Simulation summary

When a Zn atom (bonded to 4 O; 2.81 Å from the defect) at an O vacancy (charge +2; the missing O was bonded to 1 Ga and 2 Zn; nearest metals Zn at 2.0 Å, Zn at 2.7 Å, Ga at 2.7 Å, Zn at 2.8 Å and Zn at 3.0 Å) in amorphous Ga-Zn-O with Ga:Zn = 1:5 is calculated with r2SCAN (remark: such values missed their lab check; a learned potential made the glass; includes a lasting rearrangement of the glass), the quadrupole coupling C_Q of ⁶⁷Zn is -22.9 MHz and the field-gradient asymmetry η is 0.83.
When a Zn atom (bonded to 4 O at 1.90 to 2.11 Å) in amorphous In-Zn-O with In:Zn = 1:5 (non-defective cell, melt-quench realization 5) is calculated with r2SCAN (remark: such values missed their lab check; a learned potential made the glass), the quadrupole coupling C_Q of ⁶⁷Zn is 20.6 MHz and the field-gradient asymmetry η is 0.40.
We ran HSE06 on r²SCAN geometries on a Zn atom (bonded to 4 O at 1.89 to 2.05 Å) (the lower in coupling of 2 such) in amorphous Ga-Zn-O with Ga:Zn = 1:1 (non-defective cell, melt-quench realization 3) (remark: such values missed their lab check; a learned potential made the glass) and found that its quadrupole coupling C_Q of ⁶⁷Zn is -24.1 MHz.
When a Zn atom (bonded to 4 O at 1.93 to 2.04 Å) in amorphous In-Ga-Zn-O (In:Ga:Zn = 1:3:6) (non-defective cell, melt-quench realization 6) is calculated with HSE06 on r²SCAN geometries (remark: such values missed their lab check; a learned potential made the glass), the quadrupole coupling C_Q of ⁶⁷Zn is 17.8 MHz.
We ran HSE06 on r²SCAN geometries on a Zn atom (bonded to 4 O at 1.91 to 2.10 Å) in amorphous Ga-Zn oxide (Ga:Zn = 1:2) (defect-free, quenched sample 4) (remark: such values missed their lab check; a learned potential made the glass) and found that its quadrupole coupling C_Q of ⁶⁷Zn is 34.3 MHz.
We ran LAK on r²SCAN geometries on a Zn atom (bonded to 4 O; to 5 O without the defect; 2.45 Å from the defect) at an O vacancy with one H 2.5 Å away (charge -1; as H on metal; the missing O was bonded to 2 Ga and 2 Zn; the metals nearest to the vacant site are Zn at 1.6 Å, Ga at 2.1 Å, Ga at 2.2 Å, Zn at 2.4 Å and Ga at 3.6 Å) in amorphous Ga-Zn oxide (Ga:Zn = 2:1) (remark: such values missed their lab check; a learned potential made the glass; metals trap two of the electrons) and found that its quadrupole coupling C_Q of ⁶⁷Zn is -24.5 MHz.
When a Zn atom (bonded to 4 O at 1.98 to 2.04 Å) in amorphous In-Zn-O with In:Zn = 1:3 (non-defective cell, melt-quench realization 6) is calculated with HSE06 on r²SCAN geometries (remark: such values missed their lab check; a learned potential made the glass), the quadrupole coupling C_Q of ⁶⁷Zn is 17.8 MHz.